Simulation summary

When Be5O5H [Cm] is calculated with r2SCAN, the net spin moment is 0.00 μ_B/atom. When Al2H [P42/mnm] is calculated with r2SCAN, the net spin moment is 0.00 μ_B/atom. When tungsten dinitride [P63/mmc, hexagonal] is calculated with r2SCAN, the net spin moment is 0.00 μ_B/atom. We ran r2SCAN on Ir3HfH [P4/mmm, tetragonal] and found that its net spin moment is 0.00 μ_B/atom.